Formula & Symmetry & System & Functional & Calculated band gap [eV] \\
\hline
tetragonal AgCd2CCl & P4/mmm & sheared by +0.75% between the [100] and [001] axes & B3LYP & 1.91 \\
rhombohedral ordered In0.6Ga0.4P & R3m & +1.5% [11-20] uniaxial strain & GGA-PBE & 0.62 \\